Relaxed structures from a DFT study of these cases:
- a C dangling bond (backed by three C, a C on a Si site of the top layer) with added S near the interface of SiO2 on the polar faces of 4H-SiC (model 4)
- a C dangling bond (backed by three C, a C on a Si site of the top layer) near the interface of SiO2 on the polar faces of 4H-SiC (model 4)

They can include metastable forms and reference structures, such as a clean host or a free molecule. Learned potentials proposed many of the starting structures, and made any amorphous part.

A periodic cell (C92H7O62SSi118, charge +3), relaxed in r2SCAN:
280
Lattice="11.0972 0 0 -0.4268 11.089 0 -0.2095 -0.4619 25.8273" pbc="T T T"
C 8.888 4.124 0.639
C 10.222 9.214 0.55
C 1.651 0.395 0.702
C 9.744 1.129 0.711
C 6.717 1.923 0.684
C 0.765 3.332 0.704
C 2.196 8.565 0.745
C 7.186 9.96 0.667
C 4.191 10.671 0.734
C 3.771 2.579 0.819
C 5.928 4.71 0.788
C 2.954 5.537 0.768
C -0.04 6.28 0.753
C 8.052 7.037 0.781
C 5.075 7.739 0.819
Si 6.317 0.168 1.254
Si 0.354 1.617 1.338
Si 8.453 2.382 1.291
Si 2.474 3.823 1.346
Si 10.593 4.572 1.334
Si 1.678 6.796 1.295
Si 9.774 7.532 1.304
Si 0.799 9.761 1.307
Si 8.929 10.471 1.255
Si 3.347 0.85 1.369
Si 7.634 5.314 1.364
Si 4.644 6.016 1.359
Si 6.772 8.246 1.38
Si 5.443 3.059 1.51
Si 3.849 8.989 1.512
C 6.36 0.134 3.191
C 0.372 1.602 3.231
C 8.48 2.353 3.209
C 2.498 3.817 3.249
C 10.611 4.562 3.232
C 1.67 6.797 3.21
C 9.774 7.529 3.212
C 0.804 9.731 3.209
C 8.921 10.468 3.18
C 3.364 0.852 3.26
C 5.484 3.064 3.345
C 7.632 5.3 3.255
C 4.665 6.022 3.257
C 6.786 8.264 3.261
C 3.819 8.994 3.343
Si 9.763 1.107 3.845
Si -0.041 6.291 3.845
Si 1.655 0.366 3.868
Si 6.794 1.836 3.885
Si 3.771 2.576 3.912
Si 0.794 3.326 3.87
Si 8.916 4.062 3.871
Si 5.938 4.798 3.91
Si 2.944 5.542 3.862
Si 8.075 7.025 3.871
Si 5.1 7.745 3.912
Si 2.088 8.501 3.884
Si 10.196 9.24 3.85
Si 7.216 9.989 3.851
Si 4.241 10.731 3.896
C 9.761 1.113 5.748
C 2.939 5.551 5.748
C -0.049 6.292 5.738
C 10.191 9.254 5.742
C 7.208 9.997 5.749
C 1.654 0.374 5.757
C 6.787 1.845 5.775
C 3.782 2.584 5.786
C 0.795 3.327 5.756
C 8.914 4.064 5.759
C 5.934 4.807 5.784
C 8.065 7.03 5.756
C 5.083 7.767 5.782
C 2.079 8.512 5.763
C 4.231 10.735 5.777
Si -0.051 -0.114 6.391
Si 8.066 0.619 6.411
Si 5.081 1.358 6.42
Si 2.076 2.1 6.403
Si 10.194 2.831 6.403
Si 7.218 3.568 6.411
Si 4.22 4.311 6.394
Si 1.229 5.053 6.376
Si 9.344 5.789 6.385
Si 6.361 6.533 6.402
Si 3.369 7.275 6.388
Si 0.372 8.014 6.386
Si 8.486 8.758 6.385
Si 5.51 9.499 6.41
Si 2.518 10.237 6.397
C -0.048 -0.104 8.29
C 8.062 0.626 8.312
C 5.08 1.357 8.319
C 2.08 2.111 8.295
C 10.197 2.834 8.311
C 7.218 3.574 8.309
C 4.223 4.308 8.277
C 1.231 5.056 8.263
C 9.336 5.792 8.275
C 6.347 6.541 8.28
C 3.368 7.279 8.27
C 0.368 8.018 8.277
C 8.477 8.764 8.278
C 5.505 9.506 8.312
C 2.518 10.242 8.29
Si 1.666 0.391 8.915
Si 3.791 2.586 8.911
Si 0.803 3.348 8.928
Si 8.926 4.074 8.941
Si 5.928 4.815 8.895
Si 2.943 5.549 8.869
Si -0.054 6.282 8.888
Si 8.049 7.033 8.89
Si 5.07 7.779 8.912
Si 2.085 8.51 8.89
Si 10.181 9.263 8.898
Si 7.213 9.997 8.948
Si 9.762 1.111 8.952
Si 6.784 1.856 8.951
Si 4.215 10.725 8.957
C 2.954 5.545 10.733
C 1.675 0.398 10.801
C 3.799 2.582 10.808
C 0.814 3.354 10.842
C 8.934 4.076 10.846
C 5.928 4.823 10.771
C -0.048 6.275 10.761
C 8.043 7.032 10.757
C 5.071 7.784 10.8
C 2.084 8.501 10.763
C 10.181 9.264 10.773
C 9.757 1.108 10.859
C 6.778 1.862 10.863
C 7.212 10.003 10.852
C 4.21 10.715 10.881
Si 1.664 6.764 11.347
Si 9.763 7.521 11.336
Si 0.375 1.616 11.438
Si 5.488 3.12 11.398
Si 2.549 3.841 11.382
Si 7.631 5.311 11.41
Si 4.641 6.058 11.379
Si 6.784 8.273 11.438
Si 0.802 9.746 11.359
Si 6.349 0.131 11.514
Si 3.368 0.879 11.499
Si 8.488 2.361 11.506
Si 10.636 4.593 11.513
Si 3.76 8.964 11.479
Si 8.919 10.46 11.533
C 4.628 6.05 13.25
C 1.683 6.695 13.187
C 9.75 7.487 13.151
C 0.794 9.719 13.19
C 0.364 1.602 13.292
C 5.333 3.145 13.323
C 2.705 3.757 13.308
C 7.606 5.296 13.293
C 6.792 8.26 13.329
C 6.318 0.121 13.421
C 8.442 2.367 13.418
C 3.733 8.875 13.423
C 3.307 0.687 13.51
C 10.675 4.588 13.519
C 8.926 10.422 13.56
C 3.923 3.052 13.743
Si 8.112 7.027 13.842
Si 1.526 0.276 13.924
Si 5.886 4.881 13.897
Si 2.957 5.572 13.889
Si 5.115 7.699 13.939
Si 1.884 8.397 13.945
Si 9.754 1.125 14.029
Si 0.881 3.264 14.015
Si 8.877 4.11 14.049
Si 0 6.458 13.958
Si 10.325 9.06 13.969
Si 4.218 10.553 14.021
Si 6.717 1.863 14.063
Si 7.156 9.944 14.104
S 3.692 1.83 14.946
C 0.377 7.985 15.173
O 8.431 6.987 15.449
O 5.675 4.919 15.512
O 2.818 5.45 15.501
O 1.289 0.299 15.55
O 0.881 2.978 15.639
O 5.383 7.5 15.551
O 4.242 10.354 15.64
O 9.972 1.28 15.657
O 6.955 1.963 15.665
O 8.605 4.363 15.656
O 6.818 9.857 15.729
Si 0.394 1.513 16.222
H 0.38 8.036 16.255
Si 8.463 5.754 16.518
Si 5.617 6.211 16.535
Si 5.482 10.116 16.669
Si 2.887 5.502 17.132
Si 6.696 1.843 17.265
O 7.046 6.021 17.315
O 9.796 5.75 17.404
O 6.143 0.364 17.522
O 1.439 6.114 17.522
O 4.299 6.267 17.471
O 5.518 2.894 17.577
O 0.549 1.453 17.792
O 4.976 9.116 17.849
O 3.181 4.104 17.885
O 7.98 1.962 18.251
Si -0.019 6.223 18.254
O -0.346 7.778 18.579
Si 4.452 3.436 18.665
O 10.482 10.39 19.173
Si 0.228 0.879 19.27
O 3.918 -0.286 19.423
Si 4.594 9.616 19.365
O 3.748 2.268 19.476
O 0.058 5.242 19.555
Si -0.017 8.961 19.637
O 5.364 4.326 19.687
O 10.117 1.808 19.83
Si 8.496 1.98 19.81
O 1.585 9.014 19.78
O 1.587 0.937 20.143
O 5.937 10.093 20.063
Si 3.206 0.948 20.183
O 2.255 6.478 20.244
O 4.041 8.378 20.256
O 7.908 3.402 20.372
Si 2.529 8.03 20.649
O 7.994 0.789 20.801
Si 1.094 5.453 20.763
Si 6.426 3.896 20.852
O 8.233 9.272 20.947
O 10.572 8.482 21.102
Si 7.079 10.377 21.122
O 1.829 4.153 21.402
O 5.811 2.59 21.58
O 3.666 1.052 21.749
O 8.565 6.744 21.72
Si 9.143 8.254 21.793
O 6.524 5.134 21.887
O 0.395 6.161 22.044
O 2.136 8.214 22.23
Si 4.579 2.146 22.5
O 6.571 10.092 22.642
Si 7.48 6.103 22.741
Si 2.466 4.368 22.895
O 3.8 3.494 22.955
Si 1.39 7.009 23.031
O 2.623 5.948 23.313
O 6.638 7.375 23.393
O 9.18 8.551 23.41
Si 6.257 8.94 23.729
O 5.208 1.532 23.881
O 8.23 5.184 23.897
O 7.663 2.549 24.049
O 4.651 9.023 23.965
O 2.975 -0.334 24.14
O 0.978 1.429 24.104
O 10.129 3.275 24.089
O 1.501 3.921 24.094
O -0.011 10.049 24.072
O 0.339 7.453 24.192
Si 10.38 8.668 24.494
Si 8.656 3.742 24.558
Si 1.472 0.006 24.659
Si 0.479 2.853 24.671
Si 6.274 2.274 24.839
Si 3.474 9.637 24.858
O 7.044 9.469 25.065
O 5.75 3.842 25.216
O 2.449 8.343 25.207
H 9.542 0.675 25.438
H 2.778 5.087 25.504
H -0.252 5.802 25.485
H 7.805 6.572 25.517
H 3.63 2.129 25.552
H 4.809 7.285 25.553

A periodic cell (C92H7O62SSi118, charge +2, net moment 1 μB), relaxed in r2SCAN:
280
Lattice="11.0972 0 0 -0.4268 11.089 0 -0.2095 -0.4619 25.8273" pbc="T T T"
C 8.888 4.123 0.642
C 10.22 9.215 0.553
C 1.65 0.395 0.706
C 9.743 1.127 0.715
C 6.716 1.921 0.686
C 0.765 3.331 0.706
C 7.184 9.961 0.679
C 4.188 10.67 0.737
C 3.772 2.578 0.823
C 5.927 4.713 0.796
C 2.953 5.536 0.772
C -0.04 6.28 0.757
C 8.051 7.036 0.786
C 5.076 7.739 0.823
C 2.193 8.564 0.753
Si 6.318 0.162 1.256
Si 0.355 1.614 1.341
Si 8.454 2.378 1.295
Si 2.477 3.821 1.349
Si 10.595 4.571 1.337
Si 1.68 6.794 1.299
Si 9.774 7.528 1.307
Si 0.803 9.757 1.309
Si 8.927 10.467 1.258
Si 3.349 0.848 1.371
Si 7.634 5.311 1.367
Si 4.646 6.013 1.36
Si 6.774 8.244 1.384
Si 5.445 3.058 1.512
Si 3.848 8.983 1.513
C 6.358 0.134 3.195
C 0.371 1.603 3.233
C 8.479 2.353 3.212
C 10.611 4.561 3.234
C 1.67 6.796 3.214
C 9.773 7.529 3.215
C 0.803 9.731 3.212
C 8.921 10.468 3.183
C 3.362 0.852 3.263
C 5.484 3.064 3.347
C 2.497 3.817 3.252
C 7.631 5.299 3.258
C 4.664 6.022 3.26
C 6.785 8.263 3.265
C 3.818 8.993 3.345
Si 9.761 1.108 3.845
Si -0.043 6.293 3.846
Si 1.652 0.367 3.868
Si 6.791 1.837 3.886
Si 3.769 2.576 3.912
Si 0.793 3.327 3.87
Si 8.915 4.063 3.872
Si 5.936 4.8 3.91
Si 2.942 5.543 3.863
Si 8.074 7.027 3.871
Si 5.097 7.746 3.913
Si 2.086 8.502 3.884
Si 10.194 9.242 3.851
Si 7.213 9.99 3.851
Si 4.239 10.731 3.896
C 9.761 1.112 5.748
C -0.049 6.291 5.739
C 10.191 9.253 5.744
C 7.208 9.996 5.75
C 1.654 0.373 5.758
C 6.787 1.845 5.776
C 3.782 2.583 5.787
C 0.795 3.327 5.757
C 8.914 4.063 5.761
C 5.934 4.807 5.784
C 2.939 5.55 5.75
C 8.065 7.029 5.757
C 5.083 7.766 5.783
C 2.079 8.512 5.764
C 4.231 10.734 5.778
Si -0.053 -0.114 6.39
Si 8.065 0.619 6.41
Si 5.079 1.359 6.418
Si 2.075 2.1 6.402
Si 10.193 2.831 6.401
Si 7.217 3.569 6.41
Si 4.219 4.312 6.392
Si 1.228 5.053 6.375
Si 9.343 5.79 6.384
Si 6.36 6.534 6.401
Si 3.368 7.275 6.386
Si 0.371 8.015 6.385
Si 8.484 8.759 6.383
Si 5.509 9.499 6.408
Si 2.517 10.238 6.396
C -0.048 -0.105 8.29
C 8.062 0.625 8.312
C 5.08 1.356 8.318
C 2.081 2.11 8.294
C 10.197 2.833 8.311
C 7.218 3.573 8.309
C 4.224 4.307 8.277
C 1.231 5.055 8.263
C 9.336 5.791 8.276
C 6.347 6.54 8.279
C 3.368 7.278 8.27
C 0.368 8.018 8.278
C 8.477 8.763 8.277
C 5.505 9.506 8.311
C 2.517 10.241 8.29
Si 1.666 0.389 8.912
Si 9.763 1.109 8.95
Si 6.785 1.855 8.949
Si 3.792 2.584 8.909
Si 0.804 3.346 8.925
Si 8.927 4.072 8.937
Si 5.929 4.814 8.891
Si 2.944 5.547 8.866
Si -0.053 6.28 8.885
Si 8.05 7.031 8.887
Si 5.071 7.778 8.909
Si 2.086 8.508 8.887
Si 10.182 9.261 8.895
Si 7.213 9.996 8.944
Si 4.216 10.723 8.954
C 2.954 5.544 10.732
C 1.675 0.398 10.8
C 3.8 2.581 10.807
C 0.814 3.353 10.842
C 8.934 4.075 10.844
C 5.928 4.822 10.768
C -0.048 6.275 10.76
C 8.043 7.032 10.756
C 5.071 7.783 10.798
C 2.084 8.501 10.762
C 10.181 9.264 10.771
C 9.756 1.107 10.858
C 6.778 1.861 10.862
C 7.211 10.003 10.851
C 4.21 10.716 10.879
Si 1.665 6.762 11.343
Si 9.764 7.52 11.331
Si 0.376 1.613 11.435
Si 5.489 3.12 11.396
Si 2.55 3.839 11.382
Si 7.633 5.31 11.406
Si 4.643 6.057 11.374
Si 6.785 8.272 11.434
Si 0.803 9.745 11.355
Si 6.348 0.13 11.511
Si 3.369 0.876 11.495
Si 8.488 2.36 11.503
Si 10.637 4.591 11.508
Si 3.762 8.964 11.474
Si 8.919 10.459 11.527
C 9.751 7.486 13.148
C 4.63 6.049 13.247
C 1.685 6.694 13.184
C 0.793 9.719 13.187
C 0.361 1.602 13.291
C 5.337 3.144 13.32
C 2.706 3.754 13.308
C 7.608 5.297 13.29
C 6.792 8.26 13.327
C 6.318 0.121 13.421
C 8.44 2.366 13.417
C 3.735 8.876 13.42
C 3.304 0.683 13.504
C 10.676 4.588 13.516
C 8.925 10.421 13.558
C 3.927 3.043 13.748
Si 8.112 7.029 13.835
Si 1.529 0.28 13.916
Si 5.886 4.88 13.887
Si 2.958 5.568 13.881
Si 5.113 7.701 13.931
Si 1.886 8.4 13.937
Si 9.751 1.127 14.023
Si 0.883 3.264 14.009
Si 8.878 4.11 14.041
Si 0.001 6.459 13.951
Si 10.325 9.063 13.961
Si 4.213 10.559 14.014
Si 6.71 1.867 14.057
Si 7.155 9.947 14.098
S 3.702 1.83 14.958
C 0.376 7.986 15.168
O 8.431 6.989 15.445
O 1.285 0.297 15.546
O 5.679 4.919 15.507
O 2.82 5.452 15.497
O 5.382 7.502 15.547
O 0.873 2.982 15.636
O 4.238 10.342 15.636
O 9.969 1.279 15.654
O 6.96 1.967 15.662
O 8.611 4.365 15.653
O 6.82 9.858 15.728
Si 0.393 1.513 16.211
H 0.38 8.038 16.248
Si 8.465 5.756 16.51
Si 5.619 6.211 16.525
Si 5.48 10.115 16.659
Si 2.891 5.503 17.124
Si 6.696 1.842 17.257
O 7.048 6.022 17.31
O 9.795 5.755 17.404
O 6.134 0.366 17.515
O 1.443 6.114 17.522
O 4.303 6.265 17.467
O 5.527 2.901 17.581
O 0.545 1.455 17.785
O 4.982 9.119 17.85
O 3.184 4.107 17.884
O 7.979 1.951 18.249
Si -0.017 6.226 18.248
O -0.341 7.782 18.577
Si 4.456 3.441 18.662
O 10.482 10.393 19.171
Si 0.228 0.883 19.261
O 3.915 -0.283 19.417
Si 4.595 9.622 19.362
O 3.752 2.272 19.473
O 0.059 5.249 19.554
Si -0.018 8.964 19.636
O 5.362 4.331 19.69
O 10.117 1.81 19.826
Si 8.495 1.976 19.807
O 1.584 9.02 19.784
O 1.588 0.943 20.136
O 5.931 10.104 20.069
Si 3.208 0.952 20.18
O 2.257 6.484 20.241
O 4.04 8.384 20.253
O 7.905 3.397 20.367
Si 2.53 8.035 20.651
O 8 0.786 20.803
Si 1.095 5.46 20.762
Si 6.425 3.896 20.852
O 8.227 9.266 20.944
O 10.568 8.486 21.099
Si 7.078 10.376 21.128
O 1.827 4.159 21.399
O 5.808 2.591 21.579
O 3.668 1.053 21.744
O 8.569 6.743 21.724
Si 9.142 8.255 21.797
O 6.529 5.135 21.886
O 0.397 6.17 22.041
O 2.137 8.217 22.23
Si 4.578 2.146 22.504
O 6.574 10.091 22.646
Si 7.483 6.103 22.747
Si 2.46 4.368 22.895
O 3.793 3.492 22.951
Si 1.39 7.014 23.037
O 2.623 5.949 23.308
O 6.638 7.376 23.388
O 9.182 8.556 23.409
Si 6.257 8.941 23.739
O 5.21 1.533 23.88
O 8.233 5.18 23.897
O 7.66 2.549 24.049
O 4.65 9.027 23.961
O 2.975 -0.337 24.141
O 0.988 1.431 24.106
O 10.127 3.265 24.091
O 1.489 3.926 24.088
O -0.012 10.053 24.073
O 0.335 7.457 24.19
Si 10.378 8.673 24.502
Si 8.656 3.737 24.567
Si 1.474 0.006 24.668
Si 0.478 2.851 24.679
Si 6.274 2.274 24.847
Si 3.473 9.634 24.866
O 7.047 9.461 25.069
O 5.747 3.839 25.217
O 2.452 8.339 25.206
H 9.54 0.673 25.442
H 2.777 5.085 25.508
H -0.252 5.801 25.49
H 7.804 6.573 25.522
H 3.629 2.127 25.556
H 4.81 7.284 25.557

A periodic cell (C92H7O62SSi118, net moment 1 μB), relaxed in r2SCAN:
280
Lattice="11.0972 0 0 -0.4268 11.089 0 -0.2095 -0.4619 25.8273" pbc="T T T"
C 8.888 4.118 0.647
C 10.214 9.214 0.557
C 1.648 0.392 0.711
C 9.741 1.122 0.721
C 6.715 1.915 0.687
C 0.766 3.328 0.711
C 7.18 9.96 0.697
C 4.183 10.665 0.742
C 3.772 2.573 0.829
C 5.924 4.714 0.81
C 2.95 5.533 0.778
C -0.041 6.277 0.763
C 8.049 7.031 0.792
C 5.075 7.736 0.827
C 2.185 8.56 0.765
Si 6.318 0.151 1.259
Si 0.355 1.607 1.345
Si 8.453 2.37 1.299
Si 10.598 4.567 1.343
Si 1.683 6.787 1.305
Si 9.773 7.52 1.31
Si 0.807 9.746 1.311
Si 8.924 10.459 1.264
Si 3.352 0.841 1.376
Si 2.483 3.816 1.356
Si 7.631 5.303 1.372
Si 4.648 6.005 1.363
Si 6.774 8.236 1.389
Si 5.449 3.055 1.516
Si 3.845 8.971 1.514
C 6.354 0.13 3.198
C 0.369 1.6 3.236
C 8.475 2.35 3.214
C 10.609 4.558 3.238
C 1.669 6.792 3.221
C 9.771 7.526 3.218
C 0.801 9.728 3.216
C 8.918 10.464 3.187
C 3.359 0.848 3.267
C 2.496 3.814 3.257
C 7.63 5.295 3.263
C 4.662 6.019 3.265
C 6.782 8.258 3.269
C 3.815 8.989 3.348
C 5.482 3.06 3.351
Si 9.756 1.106 3.844
Si -0.047 6.292 3.847
Si 7.207 9.988 3.849
Si 1.647 0.365 3.869
Si 6.784 1.834 3.888
Si 3.764 2.574 3.913
Si 0.789 3.325 3.872
Si 8.909 4.062 3.874
Si 5.93 4.799 3.911
Si 2.938 5.543 3.865
Si 8.069 7.026 3.872
Si 5.091 7.746 3.914
Si 2.081 8.501 3.883
Si 10.19 9.242 3.851
Si 4.234 10.729 3.897
C 9.759 1.107 5.746
C -0.051 6.286 5.74
C 10.189 9.248 5.745
C 7.205 9.99 5.748
C 1.652 0.369 5.759
C 6.785 1.84 5.779
C 3.781 2.579 5.788
C 0.794 3.322 5.759
C 8.913 4.058 5.762
C 5.931 4.801 5.786
C 2.938 5.544 5.754
C 8.063 7.024 5.758
C 5.081 7.76 5.785
C 2.077 8.507 5.764
C 4.228 10.729 5.779
Si 8.062 0.614 6.407
Si 5.075 1.355 6.421
Si 2.074 2.097 6.404
Si 10.189 2.828 6.4
Si 7.213 3.566 6.41
Si 4.216 4.307 6.397
Si 1.226 5.05 6.376
Si 9.34 5.786 6.383
Si 6.356 6.529 6.402
Si 3.365 7.271 6.387
Si 0.368 8.012 6.383
Si 8.481 8.755 6.381
Si 5.505 9.495 6.407
Si 2.514 10.234 6.396
Si 10.615 10.972 6.388
C -0.05 -0.109 8.286
C 8.061 0.618 8.307
C 5.077 1.352 8.321
C 2.081 2.106 8.296
C 10.193 2.828 8.306
C 7.215 3.568 8.308
C 4.222 4.3 8.282
C 1.229 5.05 8.263
C 9.334 5.786 8.274
C 6.345 6.533 8.279
C 3.366 7.272 8.27
C 0.366 8.013 8.276
C 8.475 8.758 8.274
C 5.502 9.499 8.309
C 2.515 10.236 8.288
Si 1.665 0.384 8.913
Si 9.761 1.103 8.946
Si 6.785 1.847 8.949
Si 3.791 2.579 8.929
Si 0.801 3.34 8.926
Si 8.924 4.066 8.935
Si 5.928 4.806 8.9
Si 2.943 5.539 8.875
Si -0.053 6.275 8.884
Si 8.048 7.026 8.885
Si 5.07 7.77 8.91
Si 2.085 8.504 8.886
Si 10.18 9.257 8.89
Si 7.211 9.99 8.941
Si 4.215 10.718 8.956
C 2.951 5.534 10.736
C 1.673 0.392 10.794
C 3.798 2.574 10.827
C 0.806 3.347 10.829
C 8.931 4.072 10.84
C 5.928 4.812 10.772
C -0.049 6.272 10.756
C 8.042 7.029 10.752
C 5.07 7.774 10.797
C 2.082 8.498 10.757
C 10.178 9.26 10.764
C 7.209 9.997 10.847
C 9.755 1.103 10.854
C 6.781 1.852 10.851
C 4.208 10.708 10.872
Si 1.667 6.759 11.342
Si 9.763 7.517 11.325
Si 0.376 1.61 11.431
Si 5.495 3.103 11.43
Si 2.538 3.825 11.414
Si 7.63 5.307 11.408
Si 4.642 6.044 11.384
Si 6.782 8.266 11.431
Si 0.8 9.742 11.35
Si 6.345 0.126 11.507
Si 3.367 0.865 11.517
Si 8.485 2.355 11.497
Si 10.636 4.585 11.501
Si 3.763 8.958 11.472
Si 8.916 10.455 11.521
C 9.751 7.493 13.14
C 1.681 6.718 13.179
C 0.776 9.716 13.178
C 0.363 1.602 13.288
C 5.396 3.175 13.325
C 2.668 3.813 13.312
C 7.624 5.316 13.29
C 4.635 6.043 13.255
C 6.792 8.262 13.326
C 6.313 0.12 13.418
C 8.441 2.37 13.411
C 3.74 8.864 13.414
C 3.293 0.635 13.477
C 10.677 4.59 13.506
C 8.921 10.424 13.553
C 3.949 3.14 13.826
Si 8.118 7.035 13.824
Si 1.536 0.271 13.901
Si 5.903 4.866 13.887
Si 2.944 5.565 13.874
Si 0.003 6.464 13.935
Si 5.111 7.692 13.926
Si 1.881 8.408 13.923
Si 9.753 1.134 14.01
Si 6.691 1.885 14.039
Si 0.906 3.275 13.989
Si 8.882 4.119 14.028
Si 10.32 9.065 13.952
Si 4.197 10.552 13.999
Si 7.148 9.954 14.086
S 3.691 1.823 14.873
C 0.371 7.991 15.162
O 8.438 7.005 15.439
O 1.276 0.287 15.535
O 5.723 4.945 15.517
O 2.832 5.52 15.506
O 9.968 1.283 15.647
O 0.873 2.99 15.625
O 5.385 7.522 15.552
O 4.231 10.321 15.626
O 6.966 1.964 15.653
O 8.628 4.376 15.65
O 6.824 9.87 15.727
Si 0.399 1.517 16.182
H 0.374 8.042 16.243
Si 8.477 5.77 16.497
Si 5.643 6.231 16.521
Si 5.473 10.117 16.64
Si 2.916 5.534 17.119
Si 6.691 1.838 17.237
O 7.073 6.051 17.319
O 9.81 5.771 17.399
O 6.112 0.37 17.505
O 1.469 6.144 17.546
O 4.336 6.275 17.485
O 5.545 2.914 17.588
O 0.546 1.458 17.765
O 3.192 4.131 17.883
O 4.987 9.129 17.853
O 7.972 1.928 18.246
Si -0.003 6.242 18.241
Si 4.463 3.458 18.649
O -0.338 7.794 18.586
Si 0.232 0.897 19.24
O 10.487 10.404 19.173
O 3.911 -0.269 19.413
Si 4.597 9.642 19.355
O 3.756 2.289 19.465
O 0.07 5.269 19.554
Si -0.016 8.976 19.641
O 5.363 4.341 19.693
O 10.118 1.818 19.811
Si 8.494 1.969 19.796
O 1.585 9.032 19.796
O 1.589 0.963 20.122
O 5.926 10.133 20.074
Si 3.209 0.972 20.17
O 2.274 6.499 20.252
O 4.044 8.409 20.259
O 7.903 3.392 20.356
Si 2.538 8.051 20.661
O 8.02 0.783 20.81
Si 6.428 3.899 20.847
Si 1.105 5.479 20.762
O 8.214 9.254 20.941
O 10.565 8.505 21.104
Si 7.079 10.377 21.134
O 1.827 4.172 21.398
O 5.808 2.596 21.576
O 3.665 1.07 21.737
O 8.582 6.742 21.733
Si 9.141 8.26 21.805
O 6.542 5.137 21.879
O 0.406 6.19 22.04
O 2.144 8.228 22.239
Si 4.58 2.154 22.506
O 6.578 10.092 22.65
Si 7.49 6.102 22.753
O 3.792 3.502 22.945
Si 2.455 4.374 22.899
Si 1.394 7.027 23.05
O 2.621 5.953 23.312
O 6.638 7.377 23.377
O 9.181 8.567 23.411
Si 6.256 8.943 23.75
O 5.212 1.539 23.876
O 8.237 5.174 23.896
O 7.658 2.548 24.05
O 4.647 9.033 23.955
O 2.974 -0.341 24.144
O 0.995 1.431 24.11
O 10.125 3.257 24.095
O 1.479 3.925 24.081
O -0.015 10.057 24.076
O 0.325 7.463 24.189
Si 10.372 8.681 24.519
Si 8.656 3.73 24.581
Si 1.475 0.004 24.681
Si 0.477 2.847 24.692
Si 6.273 2.274 24.858
Si 3.47 9.627 24.876
O 7.05 9.447 25.072
O 5.742 3.834 25.218
O 2.455 8.33 25.201
H 9.538 0.669 25.448
H 2.777 5.08 25.515
H -0.255 5.798 25.496
H 7.799 6.572 25.529
H 3.628 2.124 25.563
H 4.808 7.28 25.562
